DFT results

## clean TiN(100) surface, MoCl5 adsorbed on a full inhibitor layer of pivalic acid (bound by tBuCOOH → C5H9O2* + ½ H2; 3.9 per nm²), in-plane cell area 1.78 nm²
transition-state theory on rev-vdW-DF2//r²SCAN+rVV10 results
remark: not checked against measurements; each molecule is taken to wait as the bound ion; the adsorbed precursor is ionized, so this holds only at about one per cell; the reference layer relaxed to a lower form; with estimated vibrations
molecular desorption activation energy from the local Arrhenius slope at 400 °C: 1.08 eV
log10(k_des/s⁻¹) for molecular desorption at 250 °C: 6.4
log10(k_des/s⁻¹) for molecular desorption at 400 °C: 8.7
log10(k_des/s⁻¹) for molecular desorption at 550 °C: 10.2

## amorphous Si3N4 with 4.3 NH2 and 4.3 NH per nm², trichloro(cyclopentadienyl)hafnium adsorbed on a full inhibitor layer of acetic acid (bound by AcOH + NH2* → C2H3O2* + NH3; 4.3 per nm²), less one molecule per cell,, 1.16 nm² cell
transition-state theory on optB88-vdW//r²SCAN+rVV10 results
remark: not checked against measurements; one patch of a glass that a learned potential made; the slab has a lower form; with estimated vibrations
molecular desorption activation energy from the local Arrhenius slope at 250 °C: 1.50 eV
log10(k_des/s⁻¹) for molecular desorption at 150 °C: 1.7
log10(k_des/s⁻¹) for molecular desorption at 250 °C: 5.1
log10(k_des/s⁻¹) for molecular desorption at 350 °C: 7.4